Simulation summary

Crystal & Space group & experiment & Method & Remark & Calculated band gap [eV] \\
\hline
dysprosium cobalt boride (DyCo3B2) & P6/mmm & - & r2SCAN meta-GGA & 4f levels left out & 0.00 \\
barium strontium oxide (BaSr3O4) & Cmmm & - & HSE06 hybrid DFT & - & 4.16 \\
C13H12Cl2N2OZn & P-1 & - & r2SCAN+rVV10 & - & 2.25 \\
strontium fluoride (Sr4F9) & I4/mmm & - & HSE06 hybrid DFT & - & 1.61 \\
potassium silver ruthenium bromide (KAg2RuBr8) & P-1 & - & r2SCAN+rVV10 & - & 0.00 \\
CsPbPdF6 & Imma & - & HSE06 hybrid DFT & - & 2.93 \\
palladium gold fluoride (PdAu2F6) & P-1 & - & HSE06 hybrid DFT & - & 1.87 \\
thallium cadmium iodide (Tl4CdI6) & P4/mnc & band gap 2.8 eV & HSE06 hybrid DFT & - & 2.61 \\
C6H9NO5S & P21 & - & HSE06 hybrid DFT & - & 4.90 \\
yttrium bismuth tantalum oxide (YBi2TaO7) & Imma & - & HSE06 hybrid DFT & - & 3.37 \\
C6H6BrNO2 & P21/c & - & r2SCAN+rVV10 & - & 2.50 \\
potassium hafnium oxide (K4HfO4) & P-1 & - & HSE06 hybrid DFT & - & 4.36 \\
rubidium thulium yttrium selenide (Rb3TmY2Se6) & C2/m & - & HSE06 hybrid DFT & 4f levels left out & 2.76 \\
intermetallic Mg2In3Ga4 & P-1 & - & r2SCAN meta-GGA & - & 0.00 \\
silver magnesium indium telluride (AgMg2InTe4) & I-42m & - & r2SCAN+rVV10 & - & 1.65 \\
Bi3SbSe3 & P2_1/m & - & HSE06 hybrid DFT & - & 0.69 \\
cesium manganese oxide (CsMn4O8) & C2/m & - & HSE06 hybrid DFT & - & 1.76 \\
Sm2(C4O4)3·4H2O & P21/c & - & r2SCAN+rVV10 & 4f levels left out & 3.09 \\
MgIn4Bi2 & Cmmm & - & HSE06 hybrid DFT & - & 0.00 \\
intermetallic HfCu4Sn & F-43m & - & r2SCAN meta-GGA & - & 0.00 \\
FeAu5 & P-62m & - & r2SCAN meta-GGA & - & 0.00 \\
Y2GeI2 & R-3m & - & HSE06 hybrid DFT & - & 0.57 \\
Tl3La2CeSe6 & C2/m & - & r2SCAN+rVV10 & - & 1.00 \\
Rb2Cd(CO3)2 & R-3m & - & r2SCAN meta-GGA & - & 3.39 \\